When a Zn atom (bonded to 4 O; to 5 O without the defect; 2.80 Å from the defect) at an O vacancy holding one H (charge +1; as H on metal; the missing O was bonded to 1 In, 1 Ga and 2 Zn; nearest metals Ga at 1.9 Å, In at 2.3 Å, Zn at 2.6 Å, Zn at 3.1 Å and In at 3.6 Å) in InGaZnO$_{4}$ in the amorphous phase is calculated with HSE06 on r2SCAN geometries (remark: such values missed their lab check; a learned potential made the glass; includes a lasting rearrangement of the glass), the ⁶⁷Zn NQCC (C_Q) is 29.9 MHz.